Calculated properties

When AuHg2InS4 (space group Cm) is calculated with r²SCAN, the reflectivity at 589 nm is 24.07 %, the refractive index at a wavelength of 589 nm is 2.811, the extinction coefficient κ (λ = 589 nm) is 0.535, the refractive index at a wavelength of 193 nm is 2.130 and the extinction coefficient κ (λ = 193 nm) is 1.395.
We ran rev-vdW-DF2 on HIrS2 (space group Pmn21, orthorhombic) (remark: doubtful) and found that its reflectivity at 589 nm is 30.19 %, its refractive index at a wavelength of 589 nm is 2.825 and its extinction coefficient κ (λ = 589 nm) is 1.248.
When Nb2MoWSe8 (space group Pm) is calculated with MVS, the reflectivity at 589 nm is 34.47 %, the refractive index at a wavelength of 589 nm is 3.704, the extinction coefficient κ (λ = 589 nm) is 0.694, the refractive index at a wavelength of 193 nm is 1.715 and the extinction coefficient κ (λ = 193 nm) is 2.146.
We ran PBEsol on MnFe4Pd2Ni (space group P4/mmm, tetragonal) (uniaxial [100] strain of +2.4%, laterally clamped) and found that its reflectivity at 589 nm is 63.82 %, its refractive index at a wavelength of 589 nm is 2.990, its extinction coefficient κ (λ = 589 nm) is 4.140, its refractive index at a wavelength of 193 nm is 1.035 and its extinction coefficient κ (λ = 193 nm) is 1.884.
We ran PBEsol on ordered Zr0.5Ti1.5CoSi (space group Pm, monoclinic) and found that its reflectivity at 589 nm is 57.30 %, its refractive index at a wavelength of 589 nm is 3.418, its extinction coefficient κ (λ = 589 nm) is 3.536, its refractive index at a wavelength of 193 nm is 1.588 and its extinction coefficient κ (λ = 193 nm) is 2.067.
When SnGeSe3 (space group P-31m, trigonal) is calculated with r²SCAN+rVV10, the reflectivity at 589 nm is 34.63 %, the refractive index at a wavelength of 589 nm is 3.463, the extinction coefficient κ (λ = 589 nm) is 1.127, the refractive index at a wavelength of 193 nm is 1.599 and the extinction coefficient κ (λ = 193 nm) is 2.198.
When Al2NP (space group R3m) (-0.8% biaxial strain in the (10-10) plane) is calculated with r²SCAN+D3(BJ), the reflectivity at 589 nm is 22.94 %, the refractive index at a wavelength of 589 nm is 2.836, the extinction coefficient κ (λ = 589 nm) is 0.084, the refractive index at a wavelength of 193 nm is 2.579 and the extinction coefficient κ (λ = 193 nm) is 2.412.
When PtTl2F6 (space group P-3m1, trigonal) (uniaxial strain ε = -1.5% along [1-100]) is calculated with PBEsol, the reflectivity at 589 nm is 14.03 %, the refractive index at a wavelength of 589 nm is 2.198, the extinction coefficient κ (λ = 589 nm) is 0.003, the refractive index at a wavelength of 193 nm is 2.669 and the extinction coefficient κ (λ = 193 nm) is 1.090.
We ran SG4 on CaYPd4Si2P2 (space group P4mm, tetragonal) (uniaxial strain ε = +3% along [110]) and found that its reflectivity at 589 nm is 47.40 %, its refractive index at a wavelength of 589 nm is 2.667, its refractive index at a wavelength of 193 nm is 1.884 and its extinction coefficient κ (λ = 193 nm) is 1.766.
When Mn4GaC2As (space group P-6m2, hexagonal) (at 4.5 gigapascals) is calculated with r²SCAN, the reflectivity at 589 nm is 52.42 %, the refractive index at a wavelength of 589 nm is 3.665, the refractive index at a wavelength of 193 nm is 1.554 and the extinction coefficient κ (λ = 193 nm) is 2.582.
We ran OFR2 on NiCu3 (space group Pmm2) and found that its reflectivity at 589 nm is 65.01 %, its refractive index at a wavelength of 589 nm is 2.198, its extinction coefficient κ (λ = 589 nm) is 3.860, its refractive index at a wavelength of 193 nm is 1.076 and its extinction coefficient κ (λ = 193 nm) is 1.684.
We ran PBEsol on V5Mn3 (space group P4/mmm) and found that its reflectivity at 589 nm is 65.08 %, its refractive index at a wavelength of 589 nm is 4.548, its extinction coefficient κ (λ = 589 nm) is 4.616, its refractive index at a wavelength of 193 nm is 0.617 and its extinction coefficient κ (λ = 193 nm) is 2.464.
When 1T-PdSe2 (space group P-3m1) (+1% uniaxial strain along [1-100]) is calculated with PBEsol, the reflectivity at 589 nm is 74.47 %, the refractive index at a wavelength of 589 nm is 2.235, the extinction coefficient κ (λ = 589 nm) is 4.954, the refractive index at a wavelength of 193 nm is 1.634 and the extinction coefficient κ (λ = 193 nm) is 1.063.
We ran r²SCAN on W3Pb (space group Pm-3n, cubic) and found that its reflectivity at 589 nm is 55.03 %, its refractive index at a wavelength of 589 nm is 4.560, its refractive index at a wavelength of 193 nm is 1.859 and its extinction coefficient κ (λ = 193 nm) is 2.358.
When TiNbAl6 (space group Cmme, orthorhombic) is calculated with r²SCAN-L, the reflectivity at 589 nm is 51.38 %, the refractive index at a wavelength of 589 nm is 4.546, the extinction coefficient κ (λ = 589 nm) is 2.578, the refractive index at a wavelength of 193 nm is 0.951 and the extinction coefficient κ (λ = 193 nm) is 3.230.
When ordered CdS0.8Se0.2 (space group I4/m, tetragonal) (uniaxial strain ε = +1% along [001]) is calculated with PBEsol, the reflectivity at 589 nm is 32.40 %, the refractive index at a wavelength of 589 nm is 3.631, the extinction coefficient κ (λ = 589 nm) is 0.200, the refractive index at a wavelength of 193 nm is 1.449 and the extinction coefficient κ (λ = 193 nm) is 2.027.
When Ti4TaAl5 (space group P4/mmm, tetragonal) is calculated with SCAN, the reflectivity at 589 nm is 51.19 %, the refractive index at a wavelength of 589 nm is 2.952, the extinction coefficient κ (λ = 589 nm) is 2.928, the refractive index at a wavelength of 193 nm is 2.000 and the extinction coefficient κ (λ = 193 nm) is 2.803.
We ran r²SCAN+rVV10 on WRh3 (space group P63/mmc, hexagonal) and found that its reflectivity at 589 nm is 63.82 %, its refractive index at a wavelength of 589 nm is 5.641, its extinction coefficient κ (λ = 589 nm) is 4.273, its refractive index at a wavelength of 193 nm is 0.968 and its extinction coefficient κ (λ = 193 nm) is 2.588.
We ran HSE06+BSE on PbSnO3 (space group R3c, rhombohedral) and found that its reflectivity at 589 nm is 18.91 % and its refractive index at a wavelength of 589 nm is 2.539.
We ran r²SCAN on Pd2In3 (space group P-3m1, trigonal) (+2.4% (0001) biaxial strain) and found that its reflectivity at 589 nm is 58.85 %, its refractive index at a wavelength of 589 nm is 3.003, its extinction coefficient κ (λ = 589 nm) is 3.628, its refractive index at a wavelength of 193 nm is 1.209 and its extinction coefficient κ (λ = 193 nm) is 1.876.
In the lab, P (white, cubic, I-43m) shows a refractive index of 2.1463. We ran rev-vdW-DF2 on P (space group P42/mnm) and found that its reflectivity at 589 nm is 69.49 %, its refractive index at a wavelength of 589 nm is 3.287, its extinction coefficient κ (λ = 589 nm) is 4.971, its refractive index at a wavelength of 193 nm is 0.893 and its extinction coefficient κ (λ = 193 nm) is 2.324.
We ran PBEsol on Ti2NbMn3 (space group P4/mmm, tetragonal) (uniaxial [001] strain of -2.25%, laterally clamped) and found that its reflectivity at 589 nm is 62.16 %, its refractive index at a wavelength of 589 nm is 4.793, its extinction coefficient κ (λ = 589 nm) is 4.136, its refractive index at a wavelength of 193 nm is 0.748 and its extinction coefficient κ (λ = 193 nm) is 2.721.
When Pt5ZnAl2 (space group Cmmm) is calculated with PBEsol, the reflectivity at 589 nm is 57.59 %, the refractive index at a wavelength of 589 nm is 3.884, the extinction coefficient κ (λ = 589 nm) is 3.575, the refractive index at a wavelength of 193 nm is 2.017 and the extinction coefficient κ (λ = 193 nm) is 1.765.
We ran TASK on ordered SnS0.2Se0.8 (space group C2/m, monoclinic) (at 3 gigapascals) and found that its reflectivity at 589 nm is 56.00 %, its refractive index at a wavelength of 589 nm is 5.090, its extinction coefficient κ (λ = 589 nm) is 3.030, its refractive index at a wavelength of 193 nm is 0.928 and its extinction coefficient κ (λ = 193 nm) is 1.891.
When CaTiSe3 (space group Pm-3m) is calculated with TASK, the reflectivity at 589 nm is 57.81 %, the refractive index at a wavelength of 589 nm is 3.340, the extinction coefficient κ (λ = 589 nm) is 3.582, the refractive index at a wavelength of 193 nm is 1.276 and the extinction coefficient κ (λ = 193 nm) is 0.924.
When Zr2WSi2 (space group P4/mbm, tetragonal) (+1.6% (001) biaxial strain) is calculated with r²SCAN, the reflectivity at 589 nm is 50.86 %, the refractive index at a wavelength of 589 nm is 3.559, the extinction coefficient κ (λ = 589 nm) is 2.861, the refractive index at a wavelength of 193 nm is 2.319 and the extinction coefficient κ (λ = 193 nm) is 2.341.
When RuPdSi (space group P4/nmm) is calculated with AM05, the reflectivity at 589 nm is 43.84 %, the refractive index at a wavelength of 589 nm is 3.181, the extinction coefficient κ (λ = 589 nm) is 2.275, the refractive index at a wavelength of 193 nm is 1.475 and the extinction coefficient κ (λ = 193 nm) is 1.683.
When PtSbS (space group P213, cubic) is calculated with LAK, the reflectivity at 589 nm is 38.67 %, the refractive index at a wavelength of 589 nm is 3.139, the extinction coefficient κ (λ = 589 nm) is 1.828, the refractive index at a wavelength of 193 nm is 1.909 and the extinction coefficient κ (λ = 193 nm) is 1.849.
We ran PBEsol on ordered HfV3Si0.5Ge1.5 (space group C2, monoclinic) (same cell size and shape as Hf2Ta6SiGe3) and found that its reflectivity at 589 nm is 52.70 %, its refractive index at a wavelength of 589 nm is 3.141, its extinction coefficient κ (λ = 589 nm) is 3.069, its refractive index at a wavelength of 193 nm is 1.567 and its extinction coefficient κ (λ = 193 nm) is 2.467.
When In2AlP3 (space group C2/m, monoclinic) (+1.5% (001) biaxial strain) is calculated with PBEsol, the reflectivity at 589 nm is 57.76 %, the refractive index at a wavelength of 589 nm is 4.321, the extinction coefficient κ (λ = 589 nm) is 3.551, the refractive index at a wavelength of 193 nm is 0.855 and the extinction coefficient κ (λ = 193 nm) is 2.528.
We ran HSE06 on K2PdSe2 (space group Cmc21, orthorhombic) (same cell size and shape as K2PdS2) (remark: doubtful) and found that its reflectivity at 589 nm is 20.73 % and its extinction coefficient κ (λ = 589 nm) is 0.000.
When ZrNbPt2Pd4 (space group P4/mmm, tetragonal) is calculated with WC, the reflectivity at 589 nm is 61.71 %, the refractive index at a wavelength of 589 nm is 5.164, the extinction coefficient κ (λ = 589 nm) is 3.994, the refractive index at a wavelength of 193 nm is 1.119 and the extinction coefficient κ (λ = 193 nm) is 2.000.